First-principles data

We ran MACE-MPA-0 (machine-learned potential) on hexagonal CSbZr₂ (P6₃/mmc) and found that its ΔEf is -0.83 eV atom⁻¹.

When orthorhombic Al₂N₃Sc (Immm) is calculated with r2SCAN (remark: without LO-TO splitting), the maximum zone-center phonon frequency (no LO-TO splitting) is 688 1/cm.

We ran vdW-DF-C09 on monoclinic CaMg₅Se₆ (C2/m) (at 4 GPa) and found that its calculated minimum direct energy gap is 2.821 eV.

When monoclinic Mg₂PbS₂Se₂Sn (Cm) is calculated with r2SCAN, the unit-cell edge length a is 13.89 angstrom, the length of lattice vector b is 3.963 angstrom, the c-axis lattice parameter is 6.792 angstrom, the D_calc is 5.345 g/cm³, the nearest-neighbor distance averaged over all atoms is 2.681 angstrom and the conventional unit-cell parameter β is 97.62 °.

We ran PBEsol on orthorhombic Au₅Mo (Cmmm) (remark: not the ground state) and found that its frequency of the lowest Γ-point optical mode (negative values denote imaginary frequencies) is 70.21 1/cm.

When monoclinic Al₂InSe₃ (C2/m) is calculated with MGGAC, the effective mass of electrons is 0.60 m0.

When tetragonal Pt₂Ta (I4/mmm) is calculated with HSE06 (remark: doubtful: it includes the strain energy of another functional's geometry), the ΔEf is -0.93 eV atom⁻¹.

We ran PET-OMat-S (machine-learned potential) on SrCaO4 (C2) and found that its incompressibility is 78 GPa.

We ran HISS+SOC on hexagonal GePd₆Si₂ (P6̄) and found that its calculated band gap Eg is 0.00 eV.

We ran r2SCAN on tetragonal Ge₄TaV₄W₃ (I4mm) and found that its ΔEf is -0.09 eV atom⁻¹.

We ran HLE17 on InAl2P3 (Imm2) (at 1 GPa) and found that its calculated minimum direct energy gap is 2.599 eV.

We ran MS1 on orthorhombic BaCu₃O₅Sr (Amm2) and found that its density of states within about 0.2 eV of the Fermi energy is 0.318 states/eV per atom.

We ran r2SCAN-L on orthorhombic BiCoS (Pmn2₁) (+1.5% biaxial strain in the (010) plane) and found that its volume per atom is 18.8 Å³/atom.

When Be5SSe4 (R3m) is calculated with PBEsol, the volume per atom is 16.3 Å³/atom.

We ran LDA on MgZnSeTe (I212121) (at 8 GPa) and found that its volume per atom is 23.8 Å³/atom.

When rhombohedral Ir₄Ni (R3̄m) (-3% biaxial strain in the (0001) plane) is calculated with r2SCAN (remark: without LO-TO splitting), the maximum zone-center phonon frequency (no LO-TO splitting) is 262 1/cm.

We ran r2SCAN on tetragonal Cl₄K₂O₂Ru (I4/mmm) (remark: doubtful: two programs disagree under PBEsol) and found that its frequency of the lowest Γ-point optical mode (negative values denote imaginary frequencies) is -132.1 1/cm.

We ran HSE06 on triclinic Cu₂InSScSe₃ (P1) (on the lattice of Cu2InAlSe3S) and found that its nearest-neighbor distance averaged over all atoms is 2.362 angstrom and its ⟨d⟩ from the Sc site to its 4 NNs is 2.513 angstrom.

We ran r2SCAN on In4LiI5 (R-3m) and found that its D_calc is 4.650 g/cm³, its nearest-neighbor distance averaged over all atoms is 3.372 angstrom, its unit-cell edge length a is 4.710 angstrom, its c-axis lattice parameter is 61.39 angstrom and its ⟨d⟩ from the In site to its 6 NNs is 3.471 angstrom.

We ran HSE06 on tetragonal Cl₄CuIn (I4̄) (remark: doubtful: it relaxed to a cell whose proportions differ from the given one's by over 8%) and found that its calculated band gap Eg is 3.10 eV.

We ran r2SCAN on monoclinic ordered In₀.₄Ga₀.₆P₀.₈Sb₀.₂ (Cm) and found that its effective mass of electrons is 0.08 m0.

We ran PBEsol on InAlO3 (Pmn21) and found that its frequency of the lowest Γ-point optical mode (negative values denote imaginary frequencies) is -103.1 1/cm, its average electronic part of the relative permittivity is 3.095 and its long-wavelength refractive index n∞ averaged over polarisation directions is 1.759.

We ran mBJ on rhombohedral BePb₃STe₃ (R3m) and found that its harmonic mean of the directional hole effective masses is 0.423 m0.

We ran BEEF-vdW on HfNbTa2Ge2 (Cmcm) and found that its density of states within about 0.4 eV of the Fermi energy is 0.485 states/eV per atom.

We ran PBEsol on tetragonal ordered Hf₀.₅Ti₀.₅Ga (P4/mmm) and found that its intrinsic resistivity at 300 K is 18.6 μΩ-cm.

When monoclinic Al₃V₂ (C2/m) (+2% uniaxial strain along [001], other dimensions held) is calculated with PET-OMAD-S (machine-learned potential), the total energy per atom referenced to zero strain is 4.161 meV/atom and the axial stress under uniaxial loading (tensile positive) is 4.587 GPa.

When orthorhombic Co₂Mo (Cmcm) is calculated with PBEsol, the ΔEf is -0.02 eV atom⁻¹.

We ran evGW@r2SCAN on cubic AlCl₆La (Fm3̄m) and found that its calculated minimum direct energy gap is 7.932 eV.

When monoclinic GePd₂Pt₂ (Pm) is calculated with BEEF-vdW, the density of states within about 0.4 eV of the Fermi energy is 0.601 states/eV per atom and the mixing energy relative to Pd₄Ge and Pt₄Ge in the Cmmm structure is -12.60 meV/atom.

We ran r2SCAN on elpasolite AlH₆K₂Li and found that its unit-cell edge length a is 7.775 angstrom, its D_calc is 1.670 g/cm³, its nearest-neighbor distance averaged over all atoms is 2.004 angstrom, its shortest bond length from Li to its first coordination sphere is 2.113 angstrom and its first-shell Li bond distance (max.) is 2.113 angstrom. Experimentally, AlH6K2Li (R-3m) has a density of 1.571 g/cm³.

When CoI3 (R-3) (at 4.5 GPa) is calculated with HSE06, the calculated band gap Eg is 1.18 eV.

When InGaB3N5 (Cm) is calculated with MACE-MPA-0 (machine-learned potential), the volume per atom is 8.5 Å³/atom.